HISS gives the (10-10) surface plane of Ni5Al (P-62m, No. 189) (slab thickness = 11.2 Å) a theoretical energy gap of 0.00 eV.
DFT-r2SCAN gives DyCuAs2 (P4/nmm, No. 129) (remark: doubtful) an electronic DOS in a window of about ±0.2 eV centered on the Fermi energy of 0.626 states/eV per atom.
DFT-HSE06 predicts that the (110) surface plane of BiNbO4 (Cmc21, No. 36) (slab thickness = 7.6 Å) (remark: doubtful) has a theoretical energy gap of 3.81 eV. In experiments on bulk BiNbO4 (phase not stated), the band gap is 2.6 eV.
MACE-MPA-0 (machine-learned potential) gives the (100) surface of Nb4CrN5 (I4/m) (13.7 Å film) a surface energy γ of 1.08 J/m2.
MS-B86bl gives a neutral H interstitial in TiWMn4 (F-43m) (24-atom cell, from the pure elements) (remark: doubtful: it includes the strain energy of another functional's geometry) a defect formation energy of 0.48 eV.
DFT-HSE06 predicts that Pb4Sn4Se5STe2 (Fmm2, No. 42) (remark: doubtful: it includes the strain energy of another functional's geometry) has a ΔE_mix vs. Pmm2 Pb2Sn2S3Te and Pmm2 Pb2Sn2Se3Te of -2.164 meV per atom.
DFT-r2SCAN predicts that the (100) surface plane of Hf2PdSi2 (C2/m, No. 12) (slab thickness = 13.4 Å) has a vacuum work function of 4.14 eV.
rev-vdW-DF2 gives Pt2CuGa (I4/mmm) an electronic DOS in a window of about ±0.4 eV centered on the Fermi energy of 0.263 states/eV per atom.